- W(110) (clean surface), reaction [C2H5O]* + HfI4 → I* + [C2H5O]HfI3 at a full inhibitor layer of ethanol (bound by EtOH → C2H5O* + ½ H2; 6.7 per nm²), 1.48 nm² supercell, gas pressure 10 Pa: transition-state theory on rev-vdW-DF2//r²SCAN+rVV10 (remark: not checked against measurements; a lower path may exist; from a constrained structure, not a true saddle; the separated products may be too high; the top may be a constrained point on the way into the layer; with estimated vibrations) log10 of net reaction events per site per second at 150 °C, disregarding competing reactions -11.4, log10 of net reaction events per site per second at 250 °C, disregarding competing reactions -9.6, log10 of net reaction events per site per second at 350 °C, disregarding competing reactions -8.4
- methylated amorphous SiO2 (a model of SiOCH), with 2.8 Si-CH3 and 1.4 OH per nm², bis(N,N'-diisopropylacetamidinato)manganese adsorbed on a full inhibitor layer of (dimethylamino)trimethylsilane (bound by SiMe3(NMe2) + H* → SiC3H9* + C2H7N; 0.7 per nm²), 1.45 nm² cell: transition-state theory on optB88-vdW//r²SCAN+rVV10 (remark: not checked against measurements; one patch of a glass that a learned potential made; the slab may have a lower form; with estimated vibrations) k_B T² d ln k_des/dT for molecular desorption at 250 °C 1.30 eV, lg(k_des/s⁻¹), molecular desorption, T = 150 °C 4.4, lg(k_des/s⁻¹), molecular desorption, T = 250 °C 7.4, lg(k_des/s⁻¹), molecular desorption, T = 350 °C 9.4
- chlorinated monoclinic HfO2(-111), with 2.3 terminal Cl and 6.9 bridging Cl per nm², tetrakis(tert-butoxo)hafnium adsorbed, 1.31 nm² cell: r²SCAN+rVV10 (remark: includes the strain of a crowded layer) difference in cell dipole moment, after minus before adsorption (positive if its positive end points outward) 0.06 e Å, ΔE_ZPE of adsorption 0.03 eV, harmonic entropy change of adsorption, ΔS_ads(250 °C, 1 bar) -218 J/(mol K)
- clean TiN(100), reaction [C6H6N]* + TiBr4 → Br* + [C6H6N]TiBr3 at a full inhibitor layer of aniline (bound by aniline → C6H6N* + ½ H2; 4.5 per nm²), 1.78 nm² supercell, gas pressure 10 Pa: transition-state theory on rev-vdW-DF2//r²SCAN+rVV10 (remark: not checked against measurements; with estimated vibrations) E_a(from adsorbed state, 400 °C) in the Arrhenius rate law 2.23 eV, log10 of the first-order rate constant for reaction of the adsorbed species, in s⁻¹, at 400 °C -4.7, base-10 logarithm of the reactive sticking coefficient, 400 °C -19.6
- amorphous Al2O3 surface with an OH density of 7.2 nm⁻², reaction O-H* + WOCl4 → O-WOCl3* + HCl at a full inhibitor layer of aniline (bound by aniline + OH* → C6H6N* + H2O; 4.5 per nm²), less one molecule per cell,, 1.11 nm² supercell, gas pressure 10 Pa: transition-state theory on r²SCAN+rVV10 (remark: not checked against measurements; from a constrained structure, not a true saddle; one patch of a glass that a learned potential made; the slab has a lower form; the true top may be higher; with estimated vibrations) log10 of net reaction events per site per second at 250 °C, disregarding competing reactions -13.4, log10 of net reaction events per site per second at 400 °C, disregarding competing reactions -10.6, log10 of net reaction events per site per second at 550 °C, disregarding competing reactions -8.8
- a-MoO3 with 4.1 OH/nm² (Mo native oxide model), MoO2Cl2 adsorbed on a full inhibitor layer of acetic acid (bound by AcOH + OH* → C2H3O2* + H2O; 4.1 per nm²), less one molecule per cell,, 1.46 nm² supercell: transition-state theory on optB88-vdW//r²SCAN+rVV10 (remark: not checked against measurements; a structure isn't fully relaxed; one patch of a glass that a learned potential made; the reference layer relaxed to a lower form; with estimated vibrations) lg(k_des/s⁻¹), molecular desorption, T = 250 °C 11.8
- bare Ru(0001), reaction RuO4 → RuO3* + O* at a full inhibitor layer of benzenethiol (bound by PhSH → C6H5S* + ½ H2; 1.9 per nm²), 1.57 nm² cell, gas at 10 Pa: transition-state theory on optB88-vdW//r²SCAN+rVV10 (remark: not checked against measurements; an unconfirmed saddle; its electronic state is in doubt; the inhibitors move aside, over an unknown barrier; with estimated vibrations) log10 of net reaction events per site per second at 150 °C, disregarding competing reactions 4.3, log10 of net reaction events per site per second at 250 °C, disregarding competing reactions 4.3, log10 of net reaction events per site per second at 350 °C, disregarding competing reactions 4.2
- Cu(111) (clean surface), reaction Cu(hfac)2 → Cu(hfac)* + hfac* (Cu(hfac)2 = bis(hexafluoroacetylacetonato)copper) at a full inhibitor layer of aniline (bound by aniline → C6H6N* + ½ H2; 5.4 per nm²), 1.48 nm² supercell, gas pressure 10 Pa: transition-state theory on optB88-vdW//r²SCAN+rVV10 (remark: not checked against measurements; a lower path may exist; an inhibitor lifts off the surface, over an unknown barrier; crowded by its periodic images; from a constrained structure, not a true saddle; includes a rearrangement of the surface; the inhibitors move aside, over an unknown barrier; with estimated vibrations) log10 of the first-order rate constant for reaction of the adsorbed species, in s⁻¹, at 250 °C -52.8